DFT results

TlV₃O₆(SeO₃)₂ (P6₃, #173) by r²SCAN+rVV10 -> heat of formation -1.86 eV atom⁻¹
Hf2ZrNi2Pd2As4 (Pm) by r2SCAN -> heat of formation -0.85 eV atom⁻¹
C₁₄H₂₀N₂O₁₀ (P1̄, #2) by r²SCAN+rVV10 -> heat of formation -0.55 eV atom⁻¹
Ce₂(C₃H₂O₆)₃·6H₂O (R32, #155) by r²SCAN+rVV10 -> heat of formation -1.35 eV atom⁻¹
Y3Co2In3 (Amm2) by r2SCAN -> heat of formation -0.36 eV atom⁻¹
Pd6PtZn (Fm-3m) by r2SCAN -> heat of formation -0.20 eV atom⁻¹
BaAu₁₁Ga (C2/m, #12) by r2SCAN -> heat of formation -0.25 eV atom⁻¹
MnAu₆In₂ (P4₂/mnm, #136) by r2SCAN -> heat of formation -0.17 eV atom⁻¹